Relaxed structures from a DFT study of these cases:
- solid Tl(diglyme)(hfac); molecular crystal
- gaseous Tl(diglyme)(hfac)

They can include metastable forms, forms that only their symmetry keeps from distorting, and reference structures, such as a clean host or a free molecule. Many lattices were held, and may come from another functional.

The crystal (TlC11H15O5F6), relaxed in rev-vdW-DF2 with the lattice free:
{"group": "Pnma", "cell": {"a": 8.283, "b": 18.072, "c": 10.535}, "sites": [["C", "4c", 0.1439, 0.25, 0.9434], ["C", "8d", 0.027, 0.545, 0.6751], ["C", "8d", 0.1114, 0.1813, 0.0016], ["C", "8d", 0.1357, 0.1121, 0.9163], ["C", "8d", 0.147, 0.1172, 0.4533], ["C", "8d", 0.1542, 0.1843, 0.5377], ["F", "8d", 0, 0.1008, 0.8432], ["F", "8d", 0.1581, 0.0496, 0.985], ["F", "8d", 0.2379, 0.6183, 0.3336], ["H", "4c", 0.1917, 0.25, 0.8469], ["H", "8d", 0.0159, 0.5049, 0.3751], ["H", "8d", 0.043, 0.0527, 0.2367], ["H", "8d", 0.0533, 0.1831, 0.6068], ["H", "8d", 0.1555, 0.5387, 0.6986], ["H", "8d", 0.1813, 0.0677, 0.5091], ["H", "8d", 0.2306, 0.6844, 0.0908], ["H", "8d", 0.2346, 0.1224, 0.3741], ["O", "4c", 0.144, 0.25, 0.4612], ["O", "8d", 0.0136, 0.6089, 0.5948], ["O", "8d", 0.0588, 0.1682, 0.1111], ["Tl", "4c", 0.112, 0.75, 0.7176]]}

A free molecule (11 C, 6 F, 15 H, 5 O and 1 Tl atoms), relaxed in rev-vdW-DF2:
38
pbc="F F F"
H 0.357 3.676 0.623
H 4.043 -1.948 -2.016
H 3.935 -2.303 -0.26
H 3.71 -0.615 -0.842
H -3.746 -1.951 2.516
H -2.165 -2.307 3.289
H -2.562 -0.618 2.812
H 1.984 -1.421 -3.17
H 1.609 -0.119 -1.989
H -3.731 -1.407 0.161
H -2.512 -0.111 0.418
H -0.413 -1.117 -3.151
H -0.033 -2.696 -2.38
H -2.531 -1.106 -1.916
H -2.056 -2.689 -1.207
F -2.885 2.368 1.447
F -1.899 2.716 3.379
F -1.628 4.146 1.738
F 2.658 2.339 -1.818
F 3.85 2.736 -0.015
F 2.271 4.136 -0.616
O -0.617 0.753 1.9
O 1.944 0.752 0.388
O 2.135 -1.96 -1.161
O -2.059 -1.956 1.281
C 0.469 2.612 0.813
C -0.529 1.962 1.559
C 1.601 1.96 0.296
O -0.624 -1.178 -1.078
Tl 0.781 -1.345 1.341
C 3.537 -1.68 -1.071
C -2.675 -1.682 2.544
C -1.73 2.819 2.032
C 2.593 2.814 -0.533
C 1.506 -1.2 -2.194
C -2.645 -1.192 0.225
C 0.054 -1.598 -2.268
C -1.996 -1.591 -1.075

A free molecule (11 C, 6 F, 15 H, 5 O and 1 Tl atoms), relaxed in rev-vdW-DF2:
38
pbc="F F F"
H 3.75 -0.42 0.202
H -2.1 -3.673 -2.486
H -2.283 -3.88 -0.712
H -0.663 -3.513 -1.403
H -1.707 3.233 3.308
H -1.949 1.533 3.834
H -0.335 2.06 3.237
H -1.699 -1.438 -3.306
H -0.301 -1.222 -2.198
H -1.465 3.634 0.933
H -0.122 2.443 0.834
H -1.445 0.932 -2.905
H -2.935 0.37 -2.069
H -1.385 2.808 -1.336
H -2.861 2.152 -0.546
F 3.018 1.443 3.299
F 4.307 1.421 1.523
F 2.508 2.679 1.554
F 2.223 -2.386 -2.407
F 2.726 -3.811 -0.812
F 4.106 -2.176 -1.297
O 0.941 0.353 1.827
O 0.807 -1.976 -0.013
O -2.047 -1.943 -1.313
O -1.843 1.78 1.81
C 2.704 -0.563 0.459
C 2.118 0.324 1.379
C 2.008 -1.621 -0.15
O -1.31 0.787 -0.83
Tl -1.189 -1.01 1.308
C -1.746 -3.331 -1.497
C -1.424 2.181 3.119
C 3.009 1.462 1.937
C 2.788 -2.497 -1.163
C -1.399 -1.123 -2.286
C -1.22 2.562 0.789
C -1.829 0.305 -2.076
C -1.754 2.121 -0.549
